DFT results

HSE06 ΔSCF gives a Si atom (bonded to 3 O at 1.63 to 1.65 Å and 1 Si at 2.39 Å; 1.8 Å from the defect's centre; 0.1 Å into the amorphous SiO2 from the interface) at a Si vacancy (charge 0; 0.6 Å into the Si from the interface) in a stack of atomistic model 3 of SiO$_{2}$ on the (001) surface of silicon (remark: atoms' shifts narrowly missed their lab check; one small model of the interface; includes a wider rearrangement of the stack; atoms move off their sites; the frozen core made Si's shifts 12% too large in test molecules; includes this model's interface dipole) a Si 2p XPS chemical shift from the mean binding energy inside the defect-free silicon of 2.99 eV.
PBEsol ΔSCF on r2SCAN geometries gives the carbon–carbon complex (C$_{\mathrm{N}}$–C$_{\mathrm{Si}}$) in β-trisilicon tetranitride (charge -1, on the N site with 3 Si at 1.73 to 1.74 Å, atom: Si with 3 N at 1.73 to 1.75 Å and 1 C at 1.81 Å, 1.8 Å from the defect) (remark: such values missed their lab check; the frozen core may make Si's shifts 10 to 20% too large) a change in silicon 2p binding energy from its perfect-crystal value of -1.02 eV.
r2SCAN ΔSCF on HSE06 geometries gives a Si atom (bonded to 1 H at 1.48 Å and 3 C at 1.89 to 1.90 Å; 0.7 Å into the 4H-SiC from the interface at the Si face (0001) of 4H-SiC) in a stack of nitrided SiO2 on the polar faces of 4H-SiC (remark: atoms' shifts narrowly missed their lab check; one small model of the interface; the frozen core made Si's shifts 12% too large in test molecules) a Si 2p binding energy shift relative to the average inside the 4H-SiC of -0.01 eV.
LAK ΔSCF on r2SCAN geometries gives a Si atom (bonded to 4 O at 1.61 to 1.65 Å; 5.5 Å into the amorphous SiO2 from the electrode's outer plane) in a stack of TaN(001)–amorphous SiO$_{2}$–TaN(001) junction with O added at an areal density of 4.0 nm⁻² (remark: atoms' shifts narrowly missed their lab check; one small model of the interface; the shift's zero is unsure by a few tenths of an eV; the frozen core made Si's shifts 12% too large in test molecules) a Si 2p peak shift toward higher binding energy from the average position in a-SiO$_{2}$ at 3 to 5.5 Å from the metal surface of 0.26 eV.